Task: estimate the HSE06 ΔSCF on r²SCAN geometries result for a Ga atom (neighbours O at 1.82, 1.87, 1.94, 1.95 and 2.05 Å; nearest metal Ga at 2.85 Å; 3.02 Å from the defect) at an O vacancy (charge +2; the missing O was bonded to 3 Ga; nearest metals Ga at 2.6 Å, Ga at 2.7 Å, Ga at 2.8 Å, Ga at 3.0 Å and Ga at 3.4 Å) in amorphous Ga-Zn oxide (Ga:Zn = 5:1) (remark: not checked against measurements; a learned potential made the glass; without the cell's charged background, about 0.2 eV higher per unit of positive charge).
Answer: ΔE_B(Ga 2p) with respect to the pristine-film Ga average -0.20 eV

Q: What does LAK ΔSCF on r²SCAN geometries give for a Ga atom (with a share of the trapped electrons; neighbours O at 1.82, 1.98 and 1.99 Å; nearest metal Ga at 2.42 Å; 1.44 Å from the defect) at an O vacancy (charge 0; the missing O was bonded to 3 Ga; nearest metals Ga at 1.4 Å, Ga at 1.6 Å, Ga at 2.3 Å, In at 3.2 Å and In at 3.7 Å) in a-InGaO (In:Ga = 1:2) (remark: not checked against measurements; a learned potential made the glass; includes a lasting rearrangement of the glass)?
A: The ΔE_B(Ga 2p) with respect to the pristine-film Ga average is -0.60 eV.

Q: What does HSE06 ΔSCF on r²SCAN geometries give for a Ga atom (neighbours O at 1.79, 1.84, 1.86 and 1.92 Å; nearest metal Ga at 2.86 Å; 3.55 Å from the defect) at an O vacancy (charge +2; the missing O was bonded to 3 Ga; nearest metals Ga at 2.0 Å, Ga at 2.5 Å, Ga at 3.1 Å, Ga at 3.5 Å and Ga at 3.5 Å) in a-GaZnO (Ga:Zn = 2:1) (remark: not checked against measurements; a learned potential made the glass; without the cell's charged background, about 0.2 eV higher per unit of positive charge)?
A: The ΔE_B(Ga 2p) with respect to the pristine-film Ga average is 0.09 eV.

Task: estimate the HSE06 ΔSCF on r²SCAN geometries result for a Ga atom (neighbours O at 1.84, 1.89 and 1.91 Å; H at 1.55 Å; nearest metal Zn at 2.95 Å; 1.55 Å from the defect) at an O vacancy holding one H (charge +1; as H on metal; the missing O was bonded to 1 In and 2 Ga; nearest metals Ga at 1.8 Å, Ga at 2.2 Å, In at 3.3 Å, In at 3.4 Å and Ga at 3.5 Å) in amorphous In-Ga-Zn oxide (In:Ga:Zn = 1:2:1) (remark: not checked against measurements; a learned potential made the glass; without the cell's charged background, about 0.2 eV higher per unit of positive charge).
Answer: ΔE_B(Ga 2p) with respect to the pristine-film Ga average -0.15 eV

Q: What does r²SCAN ΔSCF on HSE06 geometries give for a Ga atom (bonded to 3 N at 1.87 to 1.89 Å; 2.3 Å from the defect's centre; 1.1 Å into the GaN from the interface at the Ga face (0001) of GaN) at an O vacancy (charge +2; 0.7 Å into the amorphous SiO2 from the interface at the Ga face (0001) of GaN) in a stack of SiO2/GaN system (polar GaN orientations) (remark: atoms' shifts narrowly missed their lab check; one small model of the interface)?
A: The Ga 2p chemical shift relative to the same atom in the absence of the defect is 1.33 eV.

Task: estimate the r²SCAN ΔSCF result for a Ga atom (with a share of the trapped electrons; neighbours O at 1.84, 1.92 and 1.95 Å; nearest metal In at 2.67 Å; 3.8 Å from the defect) at interstitial H (charge -1; as a hydroxyl; nearest metals In at 2.5 Å, In at 2.5 Å, Zn at 2.9 Å, In at 2.9 Å and Zn at 3.0 Å) in amorphous In-Ga-Zn oxide (In:Ga:Zn = 2:1:3) (remark: not checked against measurements; a learned potential made the glass; metals trap two of the electrons, and in HSE06 such forms are almost never as stable as charge +1; includes a lasting rearrangement of the glass; without the cell's charged background, about 0.2 eV higher per unit of positive charge).
Answer: ΔE_B(Ga 2p) with respect to the pristine-film Ga average -0.39 eV

Q: What does LAK ΔSCF on r²SCAN geometries give for a Ga atom (with a share of the trapped electrons; neighbours O at 1.91, 1.99 and 2.03 Å; H at 1.72 Å; nearest metal In at 2.75 Å; 1.72 Å from the defect) at an O vacancy holding one H (charge -1; as H on metal; the missing O was bonded to 1 In and 2 Ga; nearest metals In at 1.9 Å, Ga at 2.0 Å, Ga at 2.8 Å, Ga at 3.5 Å and Ga at 3.6 Å) in amorphous In-Ga oxide (In:Ga = 1:5) (remark: not checked against measurements; a learned potential made the glass; it may ionize in a larger cell; metals trap two of the electrons, and in HSE06 such forms are almost never as stable as charge +1; without the cell's charged background, about 0.2 eV higher per unit of positive charge)?
A: The ΔE_B(Ga 2p) with respect to the pristine-film Ga average is -0.72 eV.

Q: What does HSE06 ΔSCF on r²SCAN geometries give for a Ga atom (neighbours O at 1.84, 1.90 and 1.90 Å; H at 1.59 Å; nearest metal Ga at 2.95 Å; 1.59 Å from the defect) at an O vacancy holding one H (charge +1; as H on metal; the missing O was bonded to 1 Ga and 3 Zn; nearest metals Ga at 1.9 Å, Zn at 2.1 Å, Zn at 2.7 Å, Ga at 2.8 Å and Zn at 3.1 Å) in a-GaZnO (Ga:Zn = 1:1) (remark: not checked against measurements; a learned potential made the glass; without the cell's charged background, about 0.2 eV higher per unit of positive charge)?
A: The ΔE_B(Ga 2p) with respect to the pristine-film Ga average is 0.58 eV.